{"compound": "anti-CdI2-type Ti2O", "system": "Re_Ti defect, site fraction 1/18", "method": "hybrid DFT (HSE06)", "substitution energy [eV]": 2.72}
{"compound": "MgZr6Sn", "space_group": "#187", "system": "Hf_Zr defect (site 1 of 2), site fraction 1/18", "method": "DFT-PBEsol", "substitution energy [eV]": 0.15}